DFT results

monoclinic Al10Li5N20Nb3V2 [P2_1] was studied in r²SCAN, at 0 K, by one route, where its spontaneous polarization equals 123.4 μC/cm2.
orthorhombic InLiSe2 [Pna2_1] was studied in r²SCAN+rVV10, at 0 K, by one route, where its spontaneous polarization equals 51.9 μC/cm2.